Crystal & System & Method & Result \\
\hline
second intermediate in the aqueous cleavage of the Si-Si bond of SiH(OH)-SiH2 in the ring SiH(OH)(SiH2)3 (a cluster model of amorphous silicon) by HF & 3 further explicit waters, etchant at 1 mol/L, associative path; at this point: with the bond broken and a new group on the center & B3LYP-D4/C-PCM & internuclear distance of the scissile Si–Si bond to the leaving group 4.123 Å; Si–F bond distance (new bond) 1.649 Å; entering group–reaction centre–leaving group bond angle 99 deg \\
the second transition state in the aqueous cleavage of the Si-Si bond of Si(SiH3)(CH3)(OH)-SiH3 (a cluster model of silicon with carbon) by water & 3 further explicit waters, in pure water, direct path with no adduct; at this point: 2 H transfers & B3LYP-D4/C-PCM & internuclear distance of the scissile Si–Si bond to the leaving group 4.133 Å; imaginary-mode frequency νi (magnitude) 784 cm⁻¹ \\
the first transition state in the aqueous cleavage of the Si-Si bond of Si(OH)2-Si on an edge of a ten-atom cage cut from silicon and capped with H, as on a (100) face (a cluster model of silicon) by water & 3 further explicit waters, in pure water, direct path with no adduct; at this point: Si-O forms, Si-Si breaks and H transfer & B3LYP-D4/C-PCM & internuclear distance of the scissile Si–Si bond to the leaving group 3.294 Å; imaginary-mode frequency νi (magnitude) 504 cm⁻¹; length of the forming Si–O bond 1.723 Å; attack angle relative to the bond to the leaving group 172 deg \\
the third transition state in the aqueous cleavage of the Si-Si bond of SiH2(OH)-SiH2SiH3 (a cluster model of silicon) by F⁻ & 3 further explicit waters, etchant at 1 mol/L, associative path; at this point: H transfer & B3LYP-D4/C-PCM & internuclear distance of the scissile Si–Si bond to the leaving group 4.157 Å; imaginary-mode frequency νi (magnitude) 542 cm⁻¹ \\